Computed values

With DD-PBE0, we obtain for CTl4Cl6O [R3m] a computed min. direct gap of 2.119 eV.
Calculations on BaBF5 [Pmn21, #31] with PBEsol yield a computed min. direct gap of 7.910 eV.
Calculations on Cd2Sn2SiO8 [C2/m, #12] (pressure: 10 GPa) with HSE06@PBE (remark: doubtful: the cells may differ in a second way, such as a distortion that only some of them made, so their differences needn't come from the stated change) yield a computed min. direct gap of 2.721 eV.
With PBEsol, we obtain for CsRbNa2Cd2O4 [C2, #5] a computed min. direct gap of 1.319 eV.
Calculations on HgMoF6 [R-3] with HSE06 yield a computed min. direct gap of 0.991 eV.
Calculations on CsRbCu6Se4 [Cm, #8] with HSE06 yield a computed min. direct gap of 1.099 eV.
Calculations on LiBSe2 [I-42d, #122] with PBEsol yield a computed min. direct gap of 1.816 eV.
Calculations on scandium phosphate [P6222, #180] (lattice fixed to that of AlPO4) with HSE06 yield a computed min. direct gap of 7.099 eV and an orientationally averaged effective hole mass (harmonic average) of 2.688 m_0.